compound  case  functional  interatomic distance d_N–Zn from the defect N, averaged over 4 adjacent Zn atoms [Å]  total magnetic moment (spin contribution) [Bohr magnetons]
zincite (ZnO)  N-for-O substitution, Cs configuration, almost trigonal C3v, q = 0  r²SCAN  1.950  1